Task: estimate the DFT-r2SCAN result for Cu3Mn2O2Ti7 in Imma, no. 74.
Answer: net moment 0.00 μB per atom

Task: estimate the r2SCAN+D4 result for S53W26 in Pm, no. 6.
Answer: net moment 0.00 μB per atom